DFT-r2SCAN predicts that Cs2Ni3MnF12 in R-3m, no. 166 has a total magnetic moment per atom of 0.50 Bohr magnetons per atom.

HSEsol gives Li3SbNi2O6 in C2/c, no. 15 a total magnetic moment per atom of 0.33 Bohr magnetons per atom.

rev-vdW-DF2 gives LiCrS2 in P-3m1 a total magnetic moment per atom of 0.75 Bohr magnetons per atom.

DFT-PBEsol gives Sr2HfRuO6 in C2/m, no. 12 ((100)-plane biaxial strain: +1%) a total magnetic moment per atom of 0.20 Bohr magnetons per atom.

AM05 gives potassium hexafluoroiridate(IV) in P-3m1, no. 164 a total magnetic moment per atom of 0.11 Bohr magnetons per atom.

PBE+U gives EuFe4Si2 in P42/mnm a total magnetic moment per atom of 0.30 Bohr magnetons per atom.

DFT-PBE predicts that BaCo2Bi2O in P4/mmm, no. 123 ((001)-plane biaxial strain: -1.5%) has a total magnetic moment per atom of 0.57 Bohr magnetons per atom.

DFT-r2SCAN gives V4Fe2O9F3 in P1 a total magnetic moment per atom of 0.39 Bohr magnetons per atom.

r2SCAN+rVV10 predicts that MnNi2Zn in Pmmm (+3% shear strain between [010] and [100]) has a total magnetic moment per atom of 1.18 Bohr magnetons per atom.

DFT (LDA) gives FePt2Ni in Cmmm, no. 65 a total magnetic moment per atom of 0.00 Bohr magnetons per atom.

DFT-PBE predicts that Mn3Ag2Cu in P3m1, no. 156 (remark: doubtful) has a total magnetic moment per atom of 1.30 Bohr magnetons per atom.

DFT-PBEsol predicts that FeCo2Pt in Pmm2, no. 25 has a total magnetic moment per atom of 1.56 Bohr magnetons per atom.

DFT (LDA) gives cupric bromide in P-3m1, no. 164 a total magnetic moment per atom of 0.00 Bohr magnetons per atom.

DFT-PBE predicts that Ta2RuFe in P4/mmm, no. 123 (fixed V2RuFe cell) has a total magnetic moment per atom of 0.29 Bohr magnetons per atom.

PBE+D3(BJ) gives TiReSe4 in P-6m2 a total magnetic moment per atom of 0.09 Bohr magnetons per atom.

PBE+U predicts that Eu2PtNi4B3 in P4/mbm, no. 127 has a total magnetic moment per atom of 1.41 Bohr magnetons per atom.